{"compound": "Ru", "space_group": "P63/mmc", "system": "step along [-12-10] on the (10-10) surface, unreconstructed, one layer high", "method": "LDA on rescaled PBEsol geometries", "remark": "the same calculation in r2SCAN+rVV10 missed its lab check", "isolated-step energy per unit length (extrapolated from terrace widths of 8.5 to 16.9 Å) [meV/Å]": 101.6}
{"compound": "cubic copper", "space_group": "Fm-3m, no. 225", "system": "{100}-microfaceted close-packed step (A step) on the (111) surface, unreconstructed, one layer high", "method": "DFT-PBEsol", "remark": "the same calculation in r2SCAN+rVV10 missed its lab check", "isolated-step energy per unit length (extrapolated from terrace widths of 5.8 to 12.4 Å) [meV/Å]": 123.4}